First-principles data

Task: estimate the HSE06+D3(BJ) result for W_Hf near the interface of monolayer WS2 capped with amorphous HfO2 (at a depth of 2.2 Å in amorphous HfO2 from interface 1, 7-fold coordinated by O) (remark: one site in one model; a metastable level; the defect moves or rebonds away from this site; this method missed its lab check; includes rebonding).
Answer: unrelaxed -1 → 0 transition level above the valence band of monolayer WS2 0.49 eV, ionic relaxation energy in charge state 0 after a vertical transition from charge state -1 1.47 eV and ΔQ = (Σ mi ΔR_i²)^½ between charge states 0 and -1 8.5 amu^½ Å